Simulation summary

- CeNiZn in P$\bar{6}$2m, #189, neutral point defect V$_\text{Ni}$ (9-fold site), 27-atom simulation cell, with respect to the elemental phases: HSE06 (remark: doubtful: it includes the strain energy of another functional's geometry) formation energy 1.37 eV
- TaNbIn in I4mm, #107, neutral point defect Nb$_\text{Ta}$, 27-atom host supercell: r2SCAN mean outward shift of the defect site's first shell of neighbours 0.001 Å, largest shift of a host atom 0.006 Å
- InAsS$_{3}$, point defect Si$_\text{As}$ in a sheet, substituted fraction x = 1/4: HSE06 (remark: doubtful) net spin moment of the cell 0.000 μB, largest spin moment on one atom 0.000 μB
- Sb$_{2}$STe$_{2}$, point defect Bi$_\text{Te}$ (site 1 of 4) in a sheet, substituted fraction x = 1/8: r2SCAN work function 5.11 eV
- ScRhCu$_{2}$ in I4/mmm, #139: PBEsol elastic Debye temperature 390.4 K
- MgZrRhIn in F$\bar{4}$3m, #216: vdW-DF-C09 (remark: doubtful: it includes the strain energy of another functional's geometry) formation energy -0.47 eV/atom
- Co$_{5}$Se$_{8}$ in I$\bar{4}$m2, #119, neutral point defect V$_\text{Co}$ (6-fold site), in the selenium-rich limit, using a cell of 26 atoms: PET-OMat-S (machine-learned potential) formation energy 0.85 eV
- Sr2Ru3O8 in C2/m, (110) surface, 16.2 Å film: HISS largest spin moment on one atom 1.444 μB
- ZrTiCu2Si4 in P4mm, neutral Si-on-Cu antisite, 32-atom cell: r²SCAN+SOC density of states within about 0.4 eV of the Fermi level 0.246 states/eV per atom
- La$_{3}$Ag$_{2}$Al$_{7}$ in R$\bar{3}$m, #166, neutral point defect V$_\text{La}$ (20-fold site), 48-atom simulation cell, with respect to the elemental phases: PBEsol formation energy 3.46 eV
- lithium mercury tin telluride (Li2HgSnTe4) in I-42m, #121: HSE06 calculated widest gap near the Fermi level 1.245 eV, calculated gap between filled and empty levels 1.245 eV
- CoSe in R$\bar{3}$m, #166, freestanding sheet, thickness 1 layer: r2SCAN work function 4.51 eV